DFT results

Compound & Case & Theory & Remark & Height above the adsorbate-free surface's top heavy atom [Å] \\
\hline
bare monoclinic HfO2(-111) & F atom (in F4W; bonded to W; F-W 1.84 Å) of the adsorbed product of the step WF5* → WF4* + F* (earlier: WF6 dissociates at its bond to F), coverage 0.76 per nm² & r2SCAN+rVV10 & the product may have lower forms & 1.9 \\